First-principles data

Formula & Case & Functional & Remark & Eth (thermochemical, 0 K) [eV] \\
\hline
dissociative ionization of gas-phase NbOBr by electron impact to give NbBr⁺ + O + 2e⁻ & - & PBE0-D3(BJ)//ωB97X-D3(BJ) & not checked against measurements & 14.47 \\
gas-phase dissociative ionization e⁻ + SiH2F(NsBu2) → SiH2(NsBu2) + F⁺ + 2 e⁻ & - & r2SCAN-D4//ωB97X-D3(BJ) & not checked against measurements & 24.01 \\
dissociative ionization of gas-phase WOBr2 by electron impact to give WBr2⁺ + O + 2e⁻ & - & B2GP-PLYP-D3(BJ)//ωB97X-D3(BJ) & not checked against measurements; a ground state's spin is unsure & 15.66 \\
gas-phase dissociative ionization e⁻ + SiH3(nBu) → SiH2(nBu) + H⁺ + 2 e⁻ & - & CCSD(T)//ωB97X-D3(BJ) & not checked against measurements & 17.55 \\
gas-phase dissociative electron attachment e⁻ + MoMe6 → MoMe5⁻ + CH3 & - & PBE0-D3(BJ)//ωB97X-D3(BJ) & not checked against measurements & -0.23 \\
gas-phase dissociative ionization e⁻ + AlMe2(NH3) → AlMe(NH3) + CH3⁺ + 2 e⁻ & - & PBE0-D3(BJ)//ωB97X-D3(BJ) & not checked against measurements & 12.36 \\
the gas-phase dissociative ionization e⁻ + SiFCl3 → SiCl3⁺ + F + 2 e⁻ & - & PBE0-D3(BJ)//ωB97X-D3(BJ) & not checked against measurements & 14.28 \\
the gas-phase dissociative electron attachment e⁻ + SiEt(OMe) → Si(OMe)⁻ + C2H5 & - & CCSD(T)//ωB97X-D3(BJ) & not checked against measurements & 2.50 \\
gas-phase Mo(PH3)⁺ production via e⁻ + Mo(CO)(PH3) → Mo(PH3)⁺ + CO + 2e⁻ & - & CCSD(T)//ωB97X-D3(BJ) & not checked against measurements; a large triples correction; a ground state's spin is unsure; the neutral has a lower form & 6.93 \\
gas-phase ion-pair formation e⁻ + ZnMeEt → ZnMe⁻ + C2H5⁺ + e⁻ & - & CCSD(T)//ωB97X-D3(BJ) & not checked against measurements & 10.24 \\
reaction W(NO)(g) + e⁻ → W⁺(g) + NO(g) + 2e⁻ & - & B2GP-PLYP-D3(BJ)//ωB97X-D3(BJ) & not checked against measurements; a ground state's spin is unsure & 10.43 \\
dissociative ionization of gas-phase B2Cl4 by electron impact to give BCl2BCl⁺ + Cl + 2e⁻ & parent molecule: diboron tetrachloride & ωB97M-V//ωB97X-D3(BJ) & not checked against measurements & 12.26 \\